RPBE//rev-vdW-DF2 predicts that CNC(CH3)(O)NC(ads) → CNC(CH3)NC(ads) + O(ads) on the Ni(111) surface (remark: not checked against measurements) has a ΔE_rxn (species adsorbed separately) of -1.51 eV.
optB88-vdW//rev-vdW-DF2 gives the reaction SiF* → F* + Si* on Si-terminated NbSi2(10-12) (remark: not checked against measurements) a ΔE_rxn (species adsorbed separately) of 0.19 eV.
optB88-vdW//rev-vdW-DF2 gives CHCH2CH2C(ads) → CCH2CH2C(ads) + H(ads) on the Ir(211) surface (remark: not checked against measurements) a ΔE_rxn (species adsorbed separately) of -0.43 eV.
optB88-vdW//r2SCAN+rVV10 predicts that the reaction [C2H5O]* + MoCl5 → Cl* + [C2H5O]MoCl4 at a full inhibitor layer of ethanol (bound by EtOH + OH* → C2H5O* + H2O; 4.7 per nm²), less one molecule per cell, on amorphous Ta2O5 with 4.7 OH per nm² (1.27 nm² cell) (remark: not checked against measurements; one patch of a glass that a learned potential made; the separated products may be too high; the slab has a lower form) has a reaction energy to the fully separated products, referenced to the separated reactants of -0.23 eV.
rev-vdW-DF2//r2SCAN+rVV10 predicts that the reaction [C2H3O2]* + HfCl4 → Cl* + [C2H3O2]HfCl3* at a full inhibitor layer of acetic acid (bound by AcOH → C2H3O2* + ½ H2; 6.8 per nm²), less one molecule per cell, on Co (0001), bare (1.47 nm² cell) (remark: not checked against measurements) has an adsorbed-product state energy with respect to the isolated reactants of -2.03 eV.
rev-vdW-DF2 gives the dissociation of adsorbed NiF2 into adsorbed NiF and F on the Ni/Si-terminated NiSi(111) surface (remark: this method puts whole depositions too far uphill; a bond is so stretched that an adsorbate may be little more than its pieces) a ΔE_rxn (species adsorbed separately) of -1.18 eV.
RPBE//rev-vdW-DF2 gives the reaction Mo(CH3NCH2)(N(CH3)2)* → Mo(N(CH3)2)* + CH3NCH2* on Si-terminated hexagonal MoSi2(10-11) (remark: this method puts whole depositions too far uphill) a ΔE_rxn (species adsorbed separately) of -0.31 eV.
r2SCAN+rVV10//rev-vdW-DF2 predicts that CH3N_ad → CH3_ad + N_ad on δ-Ni2Si (100) (Ni-terminated, axes b < a < c) (remark: not checked against measurements) has a ΔE_rxn (species adsorbed separately) of 0.19 eV.
r2SCAN+rVV10 gives the reaction MoO2Cl2 → MoO2Cl* + Cl* at a full inhibitor layer of (dimethylamino)trimethylsilane (bound by SiMe3(NMe2) → SiC5H14N* + ½ H2; 2.0 per nm²) on Mo (110), bare (1.54 nm² cell) (remark: not checked against measurements; the inhibitors move aside, over an unknown barrier) an adsorbed-product state energy with respect to the isolated reactants of -5.48 eV.
rev-vdW-DF2//r2SCAN+rVV10 predicts that the reaction [C4H9S]* + MoCl5 → Cl* + [C4H9S]MoCl4 at a full inhibitor layer of butanethiol (bound by BuSH + OH* → C4H9S* + H2O; 3.0 per nm²) on hydroxylated m-ZrO2(-111) with 4.5 × 10¹⁴ bridging OH/cm² (1.33 nm² cell) (remark: not checked against measurements) has a reaction energy to the fully separated products, referenced to the separated reactants of -0.33 eV.
rev-vdW-DF2 gives the reaction Ti(N(CH3)2)2(NH)* → Ti(HN(CH3)2)(N(CH3)2)N* on N/Ti-terminated TiN(100) (remark: this method puts whole depositions too far uphill) a ΔE_rxn (species adsorbed separately) of 0.95 eV.
RPBE//rev-vdW-DF2 gives loss of one Cl atom from adsorbed SiClF3 to the surface, forming SiF3* and Cl*, on Si-terminated Mo5Si3(110) (remark: not checked against measurements) a ΔE_rxn (species adsorbed separately) of -0.81 eV.
optB88-vdW//rev-vdW-DF2 predicts that the dissociation step *CHCH2CCCH → *CH2CCCH + *CH on the (211) facet of Rh (remark: not checked against measurements) has a ΔE_rxn (species adsorbed separately) of -0.49 eV.
RPBE//rev-vdW-DF2 gives the reaction CH3NC(CH3)NC* → CH3CNCH3* + CN* on Al/Ni-terminated NiAl(110) (remark: not checked against measurements) a ΔE_rxn (species adsorbed separately) of 0.54 eV.
rev-vdW-DF2//r2SCAN+rVV10 gives the reaction HfCl4 → HfCl3* + Cl* at a full inhibitor layer of butanethiol (bound by BuSH + OH* → C4H9S* + H2O; 5.2 per nm²) on amorphous InGaZnO4 with 6.9 OH per nm² (1.16 nm² cell) (remark: not checked against measurements; a surface atom is drawn up, over an unknown barrier; in the adsorbed product the ligand only bridges to the surface; one patch of a glass that a learned potential made; the slab has a lower form) an adsorbed-product state energy with respect to the isolated reactants of 0.09 eV.
RPBE//rev-vdW-DF2 predicts that the step in which adsorbed CH3C(CH2)C(CH3)CHO and adsorbed O react to give adsorbed CH3C(CH)C(CH3)CHO and adsorbed OH on Ru(10-15) (remark: not checked against measurements) has a ΔE_rxn (species adsorbed separately) of 1.05 eV.
HSE06-D3(BJ)//r2SCAN+rVV10 predicts that the reaction Mo(CO)6 → Mo(CO)5* + CO at a full inhibitor layer of butylamine (bound by BuNH2 + OH* → C4H10N* + H2O; 3.6 per nm²) on amorphous Al2O3 with 7.2 OH/nm² (1.11 nm² cell) (remark: not checked against measurements; one patch of a glass that a learned potential made; the separated products may be too high; the slab has a lower form) has a reaction energy to the fully separated products, referenced to the separated reactants of 0.68 eV.
rev-vdW-DF2 gives the reaction HN(CH3)2* → N(CH3)2* + H* on N-terminated ε-TaN(10-11) (remark: not checked against measurements) a ΔE_rxn (species adsorbed separately) of -0.88 eV.
optB88-vdW//rev-vdW-DF2 predicts that the reaction AlH2* + CuI* → AlH2I* + Cu* on Cu(111) (remark: this method puts whole depositions too far uphill) has a ΔE_rxn (species adsorbed separately) of -0.02 eV.
rev-vdW-DF2//r2SCAN+rVV10 predicts that the reaction [C2H3O2]* + Mo(MeCp)(CO)2(NO) → [C2H3O2]Mo(MeCp)(CO)(NO)* + CO (Mo(MeCp)(CO)2(NO) = dicarbonyl(methylcyclopentadienyl)(nitrosyl)molybdenum) at a full inhibitor layer of acetic acid (bound by AcOH + NH2* → C2H3O2* + NH3; 4.3 per nm²) on amorphous Si3N4 with 4.3×10¹⁴ cm⁻² NH2 and 4.3×10¹⁴ cm⁻² NH (1.16 nm² cell) (remark: not checked against measurements; its edge-sharing tetrahedra may be unusually reactive; one patch of a glass that a learned potential made; the slab has a lower form) has an adsorbed-product state energy with respect to the isolated reactants of 0.81 eV and a reaction energy to the fully separated products, referenced to the separated reactants of 0.92 eV.
rev-vdW-DF2 predicts that the reaction Ti(CH3)2* + H* → Ti(CH3)* + CH4* on Al-terminated Al3Ti(110) (remark: this method puts whole depositions too far uphill) has a ΔE_rxn (species adsorbed separately) of 0.18 eV.
rev-vdW-DF2 gives the reaction Ti(C2H5)CpCl2* → Ti(C2H4)CpCl2* + H* on Al-terminated γ-TiAl(110) (remark: this method puts whole depositions too far uphill) a ΔE_rxn (species adsorbed separately) of 0.17 eV.
RPBE//rev-vdW-DF2 gives the reaction AlCl3* + ScCl3* → AlCl4* + ScCl2* on the Al/Sc-terminated Al3Sc(111) surface (remark: this method puts whole depositions too far uphill) a ΔE_rxn (species adsorbed separately) of 1.12 eV.
RPBE//r2SCAN+rVV10 gives the etch step F2(g) → F (on a further Si) + F (on the site's own Si), with the surface's Si-Si (the named bond) parted (the first reaction of F2 near the Si-Si back bond of (*O)(*Si)(*SiH)SiH; O inserted in one of its back bonds) on (100) silicon with a 2×1 dimer reconstruction and every dimer atom singly H-terminated (1.18 nm² cell) (remark: not checked against measurements) a ΔE (separated reactants → product) of -5.47 eV.
r2SCAN+rVV10//rev-vdW-DF2 gives the elementary step Al(CH3)Cl2* + * → AlCl2* + CH3* on Al-terminated Al3Ta(110) (remark: this method puts whole depositions too far uphill) a ΔE_rxn (species adsorbed separately) of 0.75 eV.
RPBE//r2SCAN+rVV10 gives the ligand transfer F* + BBr3 → Br* + BFBr2, which hands Br to a top Hf atom (originally bonded to 5 F and 3 O) on fluorinated m-HfO2(-111) with 18.3 F/nm² (1.31 nm² cell) (remark: not checked against measurements; a surface atom is also pulled from its site; the starting site has a lower form; the surface is metastable, as it has a lower form) a reaction energy before product desorption, relative to the separated reactants of -0.26 eV.
optB88-vdW//rev-vdW-DF2 predicts that CCCHCCF(a) → CCCHCC(a) + F(a) on the Al-terminated (001) face of θ-CuAl2 (remark: not checked against measurements) has a ΔE_rxn (species adsorbed separately) of -1.45 eV.
RPBE//rev-vdW-DF2 predicts that the dissociation of Al(N(CH3)2)(Me-amd)* into Al(Me-amd)* and N(CH3)2* on Al/Co-terminated CoAl(110) (Me-amd: N,N'-dimethylacetamidinate) (remark: this method puts whole depositions too far uphill) has a ΔE_rxn (species adsorbed separately) of 0.22 eV.
rev-vdW-DF2 predicts that Al(CH3)Cl* → AlCl* + CH3* on Al/Ir-terminated IrAl(110) (remark: this method puts whole depositions too far uphill) has a ΔE_rxn (species adsorbed separately) of -0.11 eV.
r2SCAN+rVV10 predicts that the reaction N-H* + MoO2Br2 → N-MoOBr2(OH)* on AlN(0001) with θ(NH2) = 0.75 and θ(NH3) = 0.25 per top-layer Al atom (1.00 nm² cell) (remark: not checked against measurements; other bonds change too; the polar slab has an unscreened field) has a reaction energy from the separated reactants to the adsorbed products, with the surface annealed of -0.99 eV.
r2SCAN+rVV10 predicts that the reaction Si-H + H2S → Si-SH + H2 of one molecule with one Si-H bond in hydrogenated amorphous silicon nitride (SiN:H) with 20% H (modelled as Si44N62H26) (lowest found in a search over such bonds) (remark: this method missed its lab check on reaction energies; the glass is a bond-switching model) has an energy of reaction (referenced to the free gas and pristine glass, with the byproduct desorbed to the gas phase, negative when favorable) of -0.95 eV.
r2SCAN+rVV10 gives the reaction O-[C3H9Si]* + MoCl5 → O-MoCl4* + [C3H9Si]Cl at a full inhibitor layer of (dimethylamino)trimethylsilane (bound by SiMe3(NMe2) + H* → SiC3H9* + C2H7N; 2.8 per nm²), less one molecule per cell, on Cu2O(100) surface bearing 5.6 bridging OH groups per nm², representing the native oxide of copper (1.43 nm² cell) (remark: not checked against measurements; other bonds change too) an adsorbed-product state energy with respect to the isolated reactants of -1.48 eV and a reaction energy to the fully separated products, referenced to the separated reactants of -0.80 eV.